Computed values

crystal & space group & theory & result \\
\hline
Cu2 Hf1 Nb1 Sn4 & P4mm & DFT-r2SCAN & N(E_F) with SOC 0.23 per eV per atom \\
Pd6SnAs & P4/mmm & DFT-r2SCAN & N(E_F) with SOC 0.47 per eV per atom \\
Ni5 Pt2 Zn2 & P-1 & DFT-r2SCAN & N(E_F) with SOC 0.80 per eV per atom; cohesive energy with SOC 4.19 eV atom⁻¹ \\
Au1 Ba1 Ga2 Si1 & Imm2 & DFT-r2SCAN & N(E_F) with SOC 0.34 per eV per atom \\